O at the Σ75 (3 -4 0)/(2 -11 10) 52.2° asymmetric GB in CsCl-type NiAl, lowest-energy structure located, 1.63 solutes per nm² | r2SCAN (remark: not checked against measurements; the solute changed the boundary's structure; a lower structure may exist; may depend on the cell's size) | segregation energy from its most stable site in bulk NiAl (negative if bound) (mean per solute atom) -2.76 eV